Simulation summary

Formula; Case; Method; Result
cubic cadmium(II) telluride; point defect Si_Cd; hybrid DFT (HSE06); "minimum Si–Te interatomic distance in charge state +2 2.56 angstrom; Si dopant offset from the lattice site at q = +2 0.01 angstrom; minimum Si–Te interatomic distance in charge state +1 2.65 angstrom; Si dopant offset from the lattice site at q = +1 0.12 angstrom"
α-dibismuth tritelluride; point defect Si_Te, on the 6c site with 3 Bi + 2 Te neighbours at a mean 3.36 Å; DD-RSH-CAM; "minimum Si–Te interatomic distance in charge state +4 2.63 angstrom; Si dopant offset from the lattice site at q = +4 2.23 angstrom; minimum Si–Te interatomic distance in charge state 0 2.64 angstrom; Si dopant offset from the lattice site at q = 0 0.26 angstrom"